Calculated properties

At the r2SCAN on r2SCAN+rVV10 geometries level, 2H-WSe2 (P63/mmc) with P on 1% of the Se sites (3.2×10²⁰ cm⁻³) (bulk layered crystal, periodic array of neutral dopants, at the undoped r2SCAN+rVV10 lattice, no spin-orbit coupling) (remark: not checked against measurements; the sampled k-points may miss some valleys) shows an energy difference between the valence band edge and the Fermi level (Ev − EF) of 0.158 eV and an E_CBM − EF of 1.247 eV.
According to rev-vdW-DF2, HCO adsorbed on the (0001) surface of ruthenium precovered with 1.3 cod per nm² (1.59 nm² cell, cod: 1,5-cyclooctadiene) has a sum of net atomic Bader charges over the adsorbate of -0.66 e, an adsorption-induced work function change of 0.01 eV and a highest unscaled harmonic adsorbate frequency ω_max of 2845 cm-1.
At the ωB97M-V/C-PCM//B3LYP-D4 level, HF-promoted aqueous Si–Br hydrolysis in SiH2(SiH3)–Br (a model cluster for Si after halogen etching) (with 3 extra explicit water molecules and 1 M etchant, via a direct route with no adduct, other than the lowest route identified) (remark: this method missed its lab check; rough, as a constrained structure stands in for a saddle) shows an overall free-energy barrier ΔG‡ (25 °C, largest climb from the reactants or any earlier minimum) of 38.2 kJ/mol.
At the HSE06 on r2SCAN geometries level, a Zn atom (bonded to 5 O and 1 H; to 5 O without the defect; 1.82 Å from the defect) at interstitial H (charge -1; as H on metal; nearest metals Ga at 1.6 Å, Zn at 1.8 Å, Ga at 2.9 Å, Ga at 3.2 Å and Zn at 3.2 Å) in non-crystalline Ga-Zn oxide of metal composition Ga:Zn = 2:1 (remark: such values missed their lab check; a learned potential made the glass; usually not the lowest form at this charge) shows a ⁶⁷Zn quadrupole coupling constant (C_Q) of -22.3 MHz.